Compound, Space group, System, Theory, Remark, Result
tetragonal GaRhHf₂, "P4/mmm, #123", -, DFT-HSE06, -, calculated band gap Eg 0.00 eV
rhombohedral BiLa₆Se₁₂, "R3̄, #148", -, HISS, -, calculated band gap Eg 0.00 eV
RbMgSb, P4/nmm, -, DFT-PBEsol, doubtful, average ε∞ 7.840; mean κ_lat (T = 300 K) 2.821 W/(m K); in-plane (⊥ c) lattice thermal conductivity at room temperature 3.551 W/(m K); phonon thermal conductivity along the c-axis at room temperature 1.361 W/(m K); average κL at room temperature (isotopically pure) 2.892 W/(m K); long-wavelength refractive index n∞ averaged over polarisation directions 2.800
1T-ZrTe2, P-3m1, +3% uniaxial strain along [1-100], HSE06+D3(BJ), -, calculated band gap Eg 0.00 eV